BEEF-vdW run on NiSn (space group P6₃/mmc), cell parameters taken from IrSn finished: magnetic moment = 0.00 μB per atom
GFN1-xTB (tight binding) run on Al₈P₄As₃Sb (space group P3m1) finished: modulus of rigidity (Hill average) = 18.20 GPa, Young's modulus (Voigt–Reuss–Hill average) = 50.19 GPa, elastic stiffness constant C11 = 100.3 GPa, elastic stiffness constant C12 = 67.10 GPa, elastic stiffness constant C13 = 37.00 GPa, elastic stiffness constant C33 = 137.2 GPa
DFT-HSE06 run on CsKGe2F6 (space group Pm) (remark: without LO-TO splitting) finished: highest Γ-point phonon frequency = 563 cm-1
DFT-PBEsol run on Bi₂Te₂O₇ (space group C2/m), uniaxially strained by -2% along [100] finished: lowest q = 0 optical phonon frequency ν_opt (minus sign if imaginary) = -76.65 cm-1, direction-averaged optical dielectric constant = 5.397, long-wavelength index of refraction (isotropic average) = 2.323